EAM (force field) gives the (001) surface of TiTa2W8 (C2/m) (13.7 Å film) a surface energy of 2.9 J/m2.

DFT (PBEsol) predicts that the (111) surface of Mg2Sc6O (Fm-3m) (d_slab = 15.6 Å) has a surface energy of 1.3 J/m2.

MACE-MPA-0 (machine-learned potential) gives the (110) surface of Ni3Te2Se4 (C2/m) (d_slab = 7.2 Å) a surface energy of 0.6 J/m2.

r2SCAN meta-GGA predicts that the (101) surface of MgIn2Po4 (I-42m) (d_slab = 5.7 Å) has a surface energy of 0.2 J/m2.

MACE-MPA-0 (machine-learned potential) predicts that the (100) surface of D022 MoNi3 (I4/mmm) (d_slab = 3.5 Å) has a surface energy of 2.4 J/m2.

optPBE-vdW gives the (100) surface of Cs2ReFBr5 (I4mm) (d_slab = 14.9 Å) (remark: not the ground state; doubtful: it includes the strain energy of another functional's geometry) a surface energy of 0.2 J/m2.

MACE-MPA-0 (machine-learned potential) gives the (110) surface of Ta2Se3 (P21/m) (11.9 Å film) a surface energy of 1.0 J/m2.

DFT (PBEsol) predicts that the (11-20) surface of LaHfGe3 (P63/mmc) (9.6 Å film) has a surface energy of 1.4 J/m2.

HSE06 hybrid DFT gives the (11-20) surface of Zr2TaSiC4 (P3m1) (6.8 Å film) (remark: doubtful: it includes the strain energy of another functional's geometry) a surface energy of 1.6 J/m2.

SevenNet-0 (machine-learned potential) gives the (10-11) surface of SrLa2 (P-3m1) (d_slab = 15.5 Å) a surface energy of 0.2 J/m2.

HSE06 hybrid DFT predicts that the (010) surface of CsPdTe (C2/m) (9.1 Å film) (remark: doubtful: it includes the strain energy of another functional's geometry) has a surface energy of 0.5 J/m2.

HISS predicts that the (10-10) surface of ScAl2 (P63/mmc) (4.6 Å film) (remark: doubtful: it includes the strain energy of another functional's geometry) has a surface energy of 1.4 J/m2.

MACE-MPA-0 (machine-learned potential) gives the (100) surface of Ti4Ta4W3 (C2/m) (14.4 Å film) a surface energy of 2.0 J/m2.

DFT (PBEsol) predicts that the (100) surface of Mg2AgAlS4 (I-42m) (d_slab = 14.2 Å) has a surface energy of 0.9 J/m2.

sX-LDA gives the (100) surface of ordered AlP0.5As0.5 (Pca2_1) (d_slab = 10.2 Å) (remark: doubtful: it includes the strain energy of another functional's geometry) a surface energy of 0.8 J/m2.

r2SCAN meta-GGA predicts that the (110) surface of Ca3MgIn4 (P4/mmm) (d_slab = 13.1 Å) (remark: doubtful: the cell's symmetry or starting geometry may have kept it from a lower structure) has a surface energy of 0.6 J/m2.

DFT (PBEsol) gives the (101) surface of BaIr2B2 (I4/mmm) (d_slab = 3.7 Å) a surface energy of 1.6 J/m2.

PBEsol+D3 predicts that the (110) surface of BaB6 (Pm-3m) (9.0 Å film) (remark: doubtful: it includes the strain energy of another functional's geometry) has a surface energy of 3.0 J/m2.

MACE-MPA-0 (machine-learned potential) gives the (001) surface of ScZr2Fe (Pnma) (8.5 Å film) a surface energy of 1.5 J/m2.

PET-MAD-S 1.6 (machine-learned potential) predicts that the (11-20) surface of Pt2AgB (R3m) (d_slab = 4.5 Å) has a surface energy of 1.4 J/m2.

DFT (PBEsol) predicts that the (010) surface of ordered WSi1.5Ge0.5 (Amm2) (d_slab = 9.1 Å) has a surface energy of 2.3 J/m2.

HSE06 hybrid DFT gives the (10-10) surface of Li4BaBi2 (R-3m) (d_slab = 7.0 Å) (remark: doubtful: it includes the strain energy of another functional's geometry) a surface energy of 0.7 J/m2.

r2SCAN+D3(BJ) predicts that the (010) surface of CaMg3Zn (P2_1/m) (d_slab = 8.5 Å) (remark: doubtful: it includes the strain energy of another functional's geometry) has a surface energy of 0.9 J/m2.

r2SCAN+rVV10 gives the (110) surface of TiNi2Sn (Fm-3m) (6.4 Å film) a surface energy of 1.9 J/m2.